Formula	Space group	Case	Theory	Remark	Result
Ni(CO) on Ni/Si-terminated NiSi(111)	-	-	r2SCAN+rVV10//rev-vdW-DF2	the same calculation in rev-vdW-DF2 missed its lab check	formation energy ΔEf with respect to solid nickel and gaseous CH4, H2O and H2 0.52 eV
bare W(110)	-	reaction Ru(EtCp)2 → C14H17Ru* + H* (by C-H scission; Ru(EtCp)2 = bis(ethylcyclopentadienyl)ruthenium) at a full inhibitor layer of pyridine (bound by pyridine → C5H4N* + ½ H2; 4.7 per nm²), 1.48 nm² cell	r2SCAN+rVV10	the inhibitors move aside, over an unknown barrier	reacting C-H distance at the transition state 1.60 Å; reacting H-W distance at the transition state 1.85 Å; reacting C-W distance at the transition state 2.51 Å
the reaction SiCl2F* → SiClF* + Cl* on Ru/Si-terminated CsCl-type RuSi(110)	-	-	rev-vdW-DF2	this method missed its lab check; the saddle is mainly another motion than the bond's breaking	activation barrier relative to the adsorbed reactant 0.87 eV
BF3 adsorbed on the clean TiN(100) surface	-	molecularly adsorbed at 0.86 per nm²	r2SCAN+rVV10	-	shortest adsorbate–surface F–Ti distance 2.17 Å; shortest adsorbate–surface B–N distance 1.53 Å; largest change in B-F bond length on adsorption 0.140 Å
gas-phase reaction InH2(NHMe) → InH3 + HN=CH2	-	-	CCSD(T)//PBE0-D3(BJ)	not checked against measurements	one-step activation enthalpy at 298 K 143.6 kJ/mol
niobium phosphide	I41md, no. 109	unsupported (100) film with a thickness of 0.5 nm, made, 3 ML, T = 300 K, I ∥ [010]	PBEsol on rescaled r2SCAN geometries	not checked against measurements; functionals differ widely on its moments	ballistic-limit G/W (chemical potential shift Δμ = -0.2 eV) 3.25 G₀/nm; ballistic-limit G/W (chemical potential shift Δμ = -0.1 eV) 2.59 G₀/nm; ballistic-limit G/W (chemical potential shift Δμ = +0.1 eV) 4.18 G₀/nm; ballistic-limit G/W (chemical potential shift Δμ = +0.2 eV) 3.94 G₀/nm
HfO2:Er (Pca2₁, 6.25% cation-site substitution, 1.56% of O sites vacant for charge balance)	-	zero external stress, single Hf30Er2O63 SQS cell, concerted ferroelectric switching by O migration across the cation layers via Pbcm	GGA-PBEsol	the same calculation in r2SCAN+rVV10 missed its lab check; real films switch at far lower fields	intrinsic coercive field from max. dE/dP along the path, forward switching 19.2 MV/cm; intrinsic Ec from the steepest slope of the path (backward) 18.4 MV/cm
the gas-phase oxidative addition Ru(C2H5)Cp(CO) + SiH2Cl2 → Ru(SiH2Cl)(C2H5)CpCl(CO)	-	-	ωB97M-V//ωB97X-D3(BJ)	this method missed its lab check on activation energies; part of the path wasn't followed, so the barrier may be higher	activation enthalpy at 298 K relative to the separated reactants on the singlet surface 14.2 kJ/mol
HfO2:Sr (Pca2₁, 3.12% cation-site substitution, 1.56% of O sites vacant for charge balance)	-	(111) film, biaxial strain ε = -3%, one quasi-random cation arrangement in a Hf31SrO63 cell	r2SCAN+rVV10	-	average Bader charge of Sr 1.58 e; average Bader charge of Hf 2.72 e; average Bader charge of O -1.36 e
In-Ga-Zn oxide (amorphous, 1:2:1 metal atomic ratio)	-	Zn atom (bonded to 4 O; 3.31 Å from the defect) at interstitial H (charge -1; as a hydroxyl; nearest metals Zn at 2.3 Å, Ga at 2.4 Å, Zn at 2.9 Å, In at 2.9 Å and Ga at 3.0 Å)	HSE06 on r2SCAN geometries	such values missed their lab check; a learned potential made the glass; metals trap two of the electrons, and in HSE06 such forms are almost never as stable as charge +1; includes a lasting rearrangement of the glass	QCC C_Q for Zn-67 30.4 MHz
In-Ga-O in the amorphous phase (In:Ga at. ratio 1:1)	-	O atom (bonded to 2 In and 1 Ga; to 3 In and 1 Ga without the defect; 3.76 Å from the defect) at interstitial H (charge +1; as a hydroxyl; nearest metals Ga at 2.4 Å, In at 2.7 Å, Ga at 2.8 Å, In at 2.9 Å and In at 3.1 Å)	HSE06 on r2SCAN geometries	such values missed their lab check; a learned potential made the glass; includes a lasting rearrangement of the glass	¹⁷O quadrupole coupling C_Q (eQV_zz/h) -3.15 MHz
IGZO	P2/m, no. 10	gallium–oxygen divacancy (Vac(Ga)–Vac(O)), Ga and Zn ordered in rows, charge 0, spin 1/2, on the O site with 2 Ga and 2 Zn at a mean 1.99 Å, about C1 symmetry, nucleus: Ga with 5 O at 1.87 to 2.17 Å, 1.88 Å from the atom with the most spin	DD-PBE0 on HSE06 geometries	-	Voronoi spin population of the atom -0.010 electrons
a-SiO2 with F coverage of 4.1 nm⁻²	-	C atom (bonded to H, C and N; one of 2 alike) of intact adsorbed imidazole, adsorption density 0.69 nm⁻²	PBEsol ΔSCF on r2SCAN+rVV10 geometries	not checked against measurements; one small patch, and a learned potential made the glass; the surface is metastable, as it has a lower form	core-level C 1s binding-energy shift (relative to C bonded to H, C and N in gaseous imidazole, 1.37 and 1.37 Å from its heavy neighbours) 1.23 eV
thermal ALD of NbSi2 on Si-terminated NbSi2(10-12) from NbH3Cp2, then SiCl4, then H2	-	doses: 10 Pa for 2 s then 100 Pa for 10 s then 100 Pa for 10 s, with 5 s purges	a mean-field microkinetic model on RPBE//rev-vdW-DF2 (worse than guessing on published processes)	this model missed its lab check; the model has no sink for the precursor's carbon, so any that stays limits growth; saturation is unsure, as dense layers rebuild the surface; no growth of NbSi2; that may be false, as this functional puts deposition too far uphill	net growth per cycle of niobium at a deposition temperature of 400 °C 0.00 atoms/nm²; net growth per cycle of silicon at a deposition temperature of 400 °C 0.00 atoms/nm²
P21/c monoclinic phase of HfO2 with Ti dopants occupying 12.5% of cation sites	-	in-plane lattice fixed to the polar phase's (111) plane at +2% biaxial strain, most stable orientation of this phase, one Hf28Ti4O64 special quasirandom structure	r2SCAN+rVV10	-	average transverse effective charge Z*T of Ti 5.15 e; average transverse effective charge Z*T of Hf 5.22 e; average transverse effective charge Z*T of O -2.60 e
In-Ga-Zn oxide (amorphous, 3:1:2 metal atomic ratio)	-	Ga atom (bonded to 4 O; 2.34 Å from the defect) at interstitial H (charge -1; as H on metal; nearest metals Zn at 1.8 Å, In at 1.8 Å, Ga at 2.3 Å, Zn at 2.6 Å and In at 3.5 Å)	LAK on r2SCAN geometries	such values missed their lab check; a learned potential made the glass; usually not the lowest form at this charge	quadrupole interaction constant C_Q of the ⁷¹Ga nucleus 19.7 MHz